Compound, Symmetry, System, Functional, Remark, Result
gaseous NHMe, -, name: methylaminyl radical, B2GP-PLYP-D3(BJ)//ωB97X-D3(BJ), -, adiabatic electron affinity EA_ad 0.36 eV
"HF-treated bixbyite Y₂O₃(111) (bare before treatment, 9.3 HF/nm² adsorbed)", -, "removal of one surface atom as YF3(g), lateral cell area of 1.94 nm²", rev-vdW-DF2//r2SCAN+rVV10, "not checked against measurements; a rebuilt layer, which a real surface needn't reach; an upper bound", "removal energy at the easiest site found, with any ligands taken from the surface 4.67 eV"
InGaZnO4, P2/m, "Al on Zn's site next to interstitial O, Ga and Zn ordered in rows, charge -1, C1 symmetry, local vibrational mode: the 3rd highest of 5 found about its light atoms, mostly of atoms other than the defect's O and Al", DFT (r2SCAN), "its lab check passed, but had no case like this; further local modes may be missing", wave number within the harmonic approximation 808 cm^-1; harmonic frequency calculated in the 84-atom host supercell with one k-point 802 cm^-1; harmonic wavenumber after ¹⁶O → ¹⁸O isotopic substitution of the defect's oxygen 806 cm^-1
SH⁻ formation via Sn atom loss upon electron attachment to gas-phase Sn(SH), -, -, r2SCAN-D4//ωB97X-D3(BJ), not checked against measurements; an atom's spin-orbit lowering may be too small, thermochemical threshold at 0 K 0.84 eV
"hole-induced peroxide defect (self-trapped holes, net charge +2) in amorphous In-Ga-Zn oxide of atomic ratio In:Ga:Zn = 5:1:6", -, "on atoms within a few Å of an O site at the top of the valence band, originally bonded to Zn at 1.96 Å, Zn at 1.98 Å, Zn at 2.00 Å, In at 2.15 Å, Fermi level at the conduction band minimum, against the perfect film", DFT (r2SCAN), "a learned potential made the glass; not checked against measurements, and a related check on crystals missed; one site in one model; the holes would rather be in the valence band", ΔEf (charge +2) 2.51 eV
the gas-phase dissociative ionization e⁻ + ZrCpF2 → ZrF2 + Cp⁺ + 2 e⁻, -, -, ωB97M-V//ωB97X-D3(BJ), not checked against measurements; a ground state's spin is unsure, thermochemical threshold at 0 K 13.01 eV
As(OEt)3 adsorbed on bare Cu(111), -, "coverage 0.67 per nm², intact", r2SCAN+rVV10, "at best metastable, as a reacted form is lower in r2SCAN+rVV10", shortest As-Cu bond length between adsorbate and surface 2.32 Å; shortest O-Cu bond length between adsorbate and surface 2.20 Å; largest change in As-O bond length on adsorption 0.030 Å; largest change in C-O bond length on adsorption 0.014 Å
zinc-blende SiGe, -, "Zn interstitial (Znᵢ), chemically ordered alloy, most stable configuration at every charge state", hybrid DFT (HSE06), not checked against measurements, "relaxation volume of the defect with charge 0 13.9 Å^3; dE_f/dε for biaxial strain in the (001) plane, tension positive, q = 0 -96 meV/%; ∂E_form/∂ε for [110] uniaxial loading with free lateral relaxation, tensile strain positive, charge 0 -46 meV/%"